Calculated properties

Calculations on an erbium-on-indium substitution in InSb-I with HSE06 yield a closest erbium–antimony distance, charge state 0 of 2.94 Å and an Er displacement from the ideal lattice site, charge state 0 of 0.16 Å.